Computed values

Compound, Case, Functional, Remark, "Segregation energy from its most stable form, off the lattice sites beside an empty Si site, in bulk NiSi2 (negative if bound) [eV]"
substitutional C at a Si site of the coincidence interface joining Si-terminated NiSi2(111) to Ti-terminated TiN(111), "substituting on the most open Si site, one solute atom per 0.88 nm², matched at 7:12 surface cells, rotated by 10.9°, TiN strained by -2.8% and -2.8%", r²SCAN, "not checked against measurements; an idealized interface, with no sites tried inside the TiN", -0.83